crystal & symmetry & theory & enthalpy of formation [eV/atom] \\
\hline
HfMoSn2S8 & C2/m & DFT (PBEsol) & -0.70 \\
W2Se3Te & P-6m2, hexagonal & r²SCAN+D3(BJ) & -0.46 \\
ZnAsS & Pmn21 & DFT-LDA & -0.24 \\
Ca2CuZn & R3m, rhombohedral & optPBE-vdW & -0.20 \\